Computed values

With RPBE//rev-vdW-DF2, we obtain for the Ru(acac)2(CO)$_{2}$* → Ru(acac)(CO)$_{2}$* + acac* step on Ru(0001) with 5.0 CH$_{3}$ per 100 Å² preadsorbed (1.59 nm² cell, acac: acetylacetonate) (remark: any barrier to entering the layer is left out) a transition-state energy referenced to the vapor-phase reactant of 3.50 eV. Calculations on the reaction Rh(EtCp)(chd)* → Rh(cyclo[CH2CHCHCHCHCH])(EtCp)* + H* on Rh(111) precovered with 7.6 CO per nm² (1.57 nm² cell, chd: 1,3-cyclohexadiene) with rev-vdW-DF2 (remark: this method missed its lab check on clean surfaces' barriers; any barrier to entering the layer is left out) yield a transition-state energy referenced to the vapor-phase reactant of -1.39 eV. Calculations on the loss of one F atom from adsorbed MoO$_{2}$F$_{2}$ to the Mo(110) surface, leaving MoO$_{2}$F* and F*, at a fluorine precoverage of 10.7 atoms per nm² (supercell area of 1.12 nm²) with optB88-vdW//rev-vdW-DF2 (remark: the same calculation in rev-vdW-DF2 missed its lab check on clean surfaces' barriers; the layer has a lower arrangement that the search missed; the saddle has no imaginary mode on a rigid slab; the layer rearranges into a higher form than its reference, and a lower one may exist; an earlier saddle may be higher) yield a transition-state energy referenced to the vapor-phase reactant of -2.94 eV and a TS energy shift, covered minus clean surface, gas-referenced of 0.73 eV. Calculations on the reaction Ir(EtCp)(cod)* → Ir(cyclo[CCH2CH2CHCHCH2CH2CH])(EtCp)* + H* on Ir(211) precovered with 7.7 O per nm² (1.82 nm² cell, cod: 1,5-cyclooctadiene) with r2SCAN+rVV10//rev-vdW-DF2 (remark: the same calculation in rev-vdW-DF2 missed its lab check on clean surfaces' barriers; the barrier may be too high, as the path starts above the reactants' lowest state; any barrier to entering the layer is left out) yield a transition-state energy referenced to the vapor-phase reactant of -0.84 eV.